{"compound": "L12 Ag3Au", "space_group": "Pm-3m", "method": "optB88-vdW", "cell volume per atom [Å³/atom]": 17.9}
{"compound": "tetragonal Ag1 Al2 Co1", "space_group": "P4/mmm, No. 123", "system": "biaxial ε_∥ = -3%, (001) plane", "method": "PBE", "D(E) averaged from about 0.2 eV below to about 0.2 eV above E_F [states/eV per atom]": 0.396, "spin polarization near the Fermi level [%]": 24.93, "largest on-site spin moment [μ_B]": 0.384}
{"compound": "tetragonal Ga1 K1 Se2", "space_group": "I-42d, No. 122", "system": "biaxial ε_∥ = +0.8%, (001) plane", "method": "PBEsol", "E_strain [meV/atom]": 0.571, "average in-plane normal stress (+ tensile, − compressive) [GPa]": 0.445}
{"compound": "cubic perovskite yttrium orthoaluminate", "method": "PW91", "electron effective mass [m₀]": 0.47}